We ran DFT (LDA) on ordered Cd0.25Hg0.5Zn0.25Te (P-4m2, tetragonal) ((110) plane strained biaxially by +2%) and found that its frequency of the lowest Γ-point optical mode (negative values denote imaginary frequencies) is 24.22 1/cm.
We ran PET-OMAD-S+D3(BJ) (machine-learned potential) on ScAsSe3 (P21/m, monoclinic) and found that its mean atomic volume is 22.3 Å³/atom.
We ran MACE-MPA-0 (machine-learned potential) on Rh3PtAl4 (Pmmm) (at 3 GPa) and found that its mean atomic volume is 13.6 Å³/atom.
When Ga2SbSe (R-3m, rhombohedral) is calculated with DFT (PBEsol), the mean atomic volume is 21.6 Å³/atom.
When Mg2TeO5 (Cmcm) is calculated with DFT (PBEsol) (remark: doubtful: two programs disagree under PBEsol), the frequency of the lowest Γ-point optical mode (negative values denote imaginary frequencies) is 91.85 1/cm.
When SrAlF6 (Fm-3m) (+3.6% biaxial strain in the (001) plane) is calculated with DFT (PBEsol), the frequency of the lowest Γ-point optical mode (negative values denote imaginary frequencies) is 58.56 1/cm.
When Sb2OSe2 (C2/m, monoclinic) is calculated with r²SCAN+D3(BJ), the mean atomic volume is 23.9 Å³/atom.
When GaBr2I (C2/m, monoclinic) is calculated with rev-vdW-DF2, the ΔHf is -0.58 eV per atom.
When LaMg (Cmcm) is calculated with MACE-MPA-0 (machine-learned potential) (remark: doubtful: it relaxed to a cell whose proportions differ from the given one's by over 8%; without LO-TO splitting), the top zone-centre optical mode is 226 1/cm.
When InAlN2 (P3m1) (+1.6% uniaxial strain along [1-100]) is calculated with DFT (PBEsol), the E_strain is 2.145 meV/atom and the σ (uniaxial, tension positive) is 3.313 GPa.
We ran DFT (r2SCAN) on YTeBr (P4/nmm, tetragonal) (using the YTeCl cell parameters) and found that its theoretical direct gap Eg,dir is 0.872 eV.
When La2TlO4F (C2/m, monoclinic) is calculated with DFT (PBEsol), the hole eff. mass (directional harmonic avg.) is 1.758 m₀, the arithmetic mean of the Voigt and Reuss shear moduli is 48.12 GPa, the E_Hill is 127.4 GPa, the Poisson's ratio (Hill) is 0.324 and the polycrystalline P-wave velocity is 4.778 km s⁻¹.
When Ag2InBS4 (I-4, tetragonal) ((001) plane strained biaxially by +3%) is calculated with PET-OMat-S (machine-learned potential), the E_strain is 6.840 meV/atom and the average of the two in-plane principal stresses (tension taken as positive) is 1.712 GPa.
We ran DFT (r2SCAN) on VPt (P4/mmm) (+1% biaxial strain in the (001) plane) and found that its density of states within about 0.2 eV of the Fermi energy is 0.661 states/eV per atom, its mean carrier speed at the Fermi energy is 4.614 10⁵ m/s, its E_strain is 4.796 meV/atom and its average of the two in-plane principal stresses (tension taken as positive) is 5.209 GPa.
We ran DFT (PBEsol) on thallium zinc fluoride (Tl2ZnF4) (I4/mmm, tetragonal) and found that its ΔHf is -1.97 eV per atom.
When ordered Ba0.25Sr0.75HfO3 (P4/mmm, tetragonal) (using the BaSr3Ti4O12 cell parameters) is calculated with DFT (r2SCAN), the frequency of the lowest Γ-point optical mode (negative values denote imaginary frequencies) is -35.75 1/cm, the average high-frequency dielectric constant is 4.220, the direction-averaged n(0) is 2.054 and the birefringence n∥ − n⊥ relative to the optic axis is -0.001.
We ran rVV10 on TaMo3S4Se2Te2 (P3m1) and found that its density of states within about 0.4 eV of the Fermi energy is 0.369 states/eV per atom, its arithmetic mean of the Voigt and Reuss shear moduli is 27.41 GPa, its E_Hill is 69.68 GPa, its elastic stiffness constant C11 is 150.1 GPa, its elastic stiffness constant C12 is 56.28 GPa and its elastic stiffness constant C13 is 13.10 GPa.
We ran WC on calcium cobalt fluoride (CaCoF6) (R-3m, rhombohedral) (using the BaCoF6 cell parameters) and found that its density of states within about 0.2 eV of the Fermi energy is 0.754 states/eV per atom, its near-EF spin polarization is -99.97 % and its maximum site-projected spin moment is 0.763 μ_B.
We ran PBEsol+DMFT on cesium vanadium telluride (CsVTe2) (C2/c, monoclinic) and found that its theoretical bandgap is 0.00 eV.
We ran hybrid DFT (HSE06) on ZnWO4 (I41/a) and found that its theoretical direct gap Eg,dir is 3.597 eV.
We ran PET-MAD-S 1.6 (machine-learned potential) on Cs4BiAsSb4 (Fmm2, orthorhombic) and found that its frequency of the lowest Γ-point optical mode (negative values denote imaginary frequencies) is 25.03 1/cm.
We ran DFT (PBEsol) on TiCuZnGe (Pmmm) and found that its mean atomic volume is 13.8 Å³/atom.
We ran M06 on GaAlBSb3 (Imm2) and found that its theoretical bandgap is 1.19 eV.
When lithium lead fluoride (LiPbF3) (R3m, rhombohedral) is calculated with DFT (r2SCAN), the ΔHf is -2.83 eV per atom.